DFT results

r²SCAN predicts that Cu3CoS4 (I-42m, No. 121) (remark: metallic, and in good metals electrons carry most of the heat) has a bulk over shear modulus of 4.01, a longitudinal sound speed of 5.05 km/s, a transverse sound speed of 2.18 km/s, a mean sound speed of 2.47 km/s, a Debye temperature of 285 K and a minimum lattice thermal conductivity of 0.79 W/(m K). r²SCAN gives wolframite-type gallium tantalate (P2/c, No. 13) a bulk over shear modulus of 2.35, a longitudinal sound speed of 6.54 km/s, a transverse sound speed of 3.41 km/s, a mean sound speed of 3.81 km/s, a Debye temperature of 517 K and a minimum lattice thermal conductivity of 1.5 W/(m K). r²SCAN predicts that Ba3Ca (P4/mmm, No. 123) has a hydrostatic bulk modulus of 9.0 GPa. r²SCAN gives ScZr6Rh2 (C2/m, No. 12) a states at the Fermi level per eV per atom of its element (Sc 3d) of 0.67, a states at the Fermi level per eV per atom of its element (Zr 4d) of 0.96 and a states at the Fermi level per eV per atom of its element (Rh 4d) of 0.34. r²SCAN+rVV10 predicts that C16H14Ag2CuN6 (C2/c, No. 15) has a site moments (Cu) of 0.67 μB. r²SCAN + SOC predicts that MnPtCuZn (F-43m, No. 216) has a magnetic anisotropy constant of 6.29 MJ/m³ and a magnetic anisotropy energy of 2.2 meV per magnetic atom. r²SCAN predicts that Ba2AlRuO6 (Fm-3m, No. 225) has a quadrupole coupling size (Al) of 0.663 MHz, a highest NQR line (Al) of 0.199 MHz, a field gradient Vzz (Ru) of 0.147 ×10²¹ V/m², a field gradient's asymmetry (Ru) of 0.00, a quadrupole coupling size (Ru) of 1.64 MHz and a highest NQR line (Ru) of 0.492 MHz. r²SCAN+rVV10 gives Ba2LaGaS5 (Cmc21) a formation energy of -2.06 eV/atom.